| compound | case | method | remark | thermochemical reaction threshold ΔE(0 K) [eV] |
|---|---|---|---|---|
| gas-phase dissociative electron attachment e⁻ + BEt → B⁻ + C2H5 | - | r²SCAN-D4//ωB97X-D3(BJ) | not checked against measurements | 2.91 |
| the gas-phase dissociative ionization e⁻ + GaH2(OSiMe3) → GaH(OSiMe3)⁺ (rearranged) + H + 2 e⁻ | - | B2GP-PLYP-D3(BJ)//ωB97X-D3(BJ) | not checked against measurements | 10.07 |
| electron-induced loss of a singly charged bromine cation from gas-phase SiBr2I2 leaving neutral SiBrI2 and 2 free electrons | - | CCSD(T)//ωB97X-D3(BJ) | not checked against measurements | 15.28 |
| gas-phase ion-pair formation e⁻ + InH2(NEtMe) → InH(NEtMe)⁺ + H⁻ + e⁻ | - | ωB97M-V//ωB97X-D3(BJ) | not checked against measurements | 8.52 |
| gas-phase reaction e + MoCl2(NH2) → NH2⁺ + MoCl2 + 2e | - | PBE0-D3(BJ)//ωB97X-D3(BJ) | not checked against measurements | 14.70 |
| ZnCl⁻ + OCH2CF3 channel of dissociative attachment to ZnCl(OCH2CF3) in the gas phase | - | ωB97M-V//ωB97X-D3(BJ) | not checked against measurements | 1.56 |
| the gas-phase ion-pair formation e⁻ + Si(NEtMe)(OMe)3 → Si(OMe)3⁻ + NEtMe⁺ (rearranged) + e⁻ | - | r²SCAN-D4//ωB97X-D3(BJ) | not checked against measurements | 8.12 |
| the gas-phase dissociative electron attachment e⁻ + MnCl(CO)5 → Mn(CO)5⁻ + Cl | - | ωB97M-V//ωB97X-D3(BJ) | not checked against measurements; far from the other functionals; the double hybrid and the other functionals disagree | 1.16 |
| the gas-phase dissociative ionization e⁻ + SiMe3Br → SiMe2Br + CH3⁺ + 2 e⁻ | - | ωB97M-V//ωB97X-D3(BJ) | not checked against measurements | 13.74 |
| reaction ReI3(g) + e⁻ → ReI2⁺(g) + I(g) + 2e⁻ | - | CCSD(T)//ωB97X-D3(BJ) | not checked against measurements | 10.43 |
| gas-phase ion-pair formation e⁻ + Zn(OH)(dmap) → Zn(OH)⁻ + dmap⁺ (rearranged) + e⁻ | dmap: 1-dimethylamino-2-propoxo | PBE0-D3(BJ)//ωB97X-D3(BJ) | not checked against measurements | 7.47 |
| the gas-phase dissociative ionization e⁻ + CoF3 → CoF2 + F⁺ + 2 e⁻ | - | PBE0-D3(BJ)//ωB97X-D3(BJ) | not checked against measurements | 20.43 |